{"formula": "In_4 cluster on bare TaN(100) with a distorted cubic structure of the substrate", "case": "lowest-energy 3D or upright configuration", "xc": "DFT (PBEsol)", "remark": "the heaped form may be barely stable, or a saddle; a soft, vacancy-free slab, unlike the real crystal", "min. d(In–In), intracluster [Å]": 2.81, "minimum distance to surface N atoms [Å]": 2.44, "net Bader charge of the cluster [e]": 0.14, "Hirshfeld-partitioned net spin moment on the supported cluster [μB]": 0.0, "adhesion energy of the cluster to the support, without cluster relaxation energy (positive = attractive) [eV]": 5.09}